compound, method, remark, "log10 of the site-normalized forward rate constant in s⁻¹ at unit coverages, 200 °C", "log10 of the site-normalized forward rate constant in s⁻¹ at unit coverages, 300 °C", "log10 of the site-normalized forward rate constant in s⁻¹ at unit coverages, 400 °C", "log10 k_b (s⁻¹ per site, unit coverages) at 300 °C"
RhCl3* + H* → RhCl2* + HCl* step on the (111) surface of Rh, harmonic transition-state theory on rev-vdW-DF2, "this method missed its lab check on barriers; only an estimate, as no saddle converged", 0.0, 2.4, 4.1, 11.7